DFT results

- a-InGaZnO (In:Ga:Zn = 2:1:3), 24 In atoms, pristine, quenched model 7: DFT (r2SCAN) (remark: not checked against measurements; a learned potential made the glass) standard deviation of per-atom In 1s binding-energy shifts in the initial-state approximation 0.19 eV, minimum initial-state ΔBE(In 1s) referenced to the average BE -0.37 eV, most positive initial-state In 1s chemical shift from the average binding energy of these indium atoms 0.30 eV